Calculated properties

With r2SCAN, we obtain for the zinc beryllium telluride ZnBe3Te4 (R3m) a phonon thermal conductivity κ_ph in the direction where it is highest, from the Boltzmann equation with r2SCAN at 300 K of 27.76 W/mK and a r2SCAN isotope effect P = (κ_pure − κ_nat)/κ_nat on the lattice thermal conductivity at 300 K of 17.2 %.